DFT results

When SrCoAuP (P4/nmm) is calculated with r2SCAN + spin-orbit coupling, the orbital moments (spins along a, Co) is 0.012 μB. When monoclinic YAuSnTe3 (P2_1/m) is calculated with r2SCAN+rVV10, the field gradient Vzz (Au) is 22.5 ×10²¹ V/m², the field gradient's asymmetry (Au) is 0.55, the quadrupole coupling size (Au) is 297 MHz and the highest NQR line (Au) is 156 MHz. We ran HSE06 + spin-orbit coupling on the interface of Al0.5Ga0.5N with In0.3125Al0.5Ga0.1875N on GaN(0001) (remark: the electron barrier from the first layer into the second missed its lab check) and found that its calculated second layer's gap is 2.870 eV. When the 193Ir Mössbauer spectrum of orthorhombic Mn6Co5Ir (Immm) is calculated with r2SCAN, the quadrupole splitting (Ir) is 0.32 mm/s, the field gradient Vzz (Ir) is 2.01 ×10²¹ V/m² and the field gradient's asymmetry (Ir) is 0.49.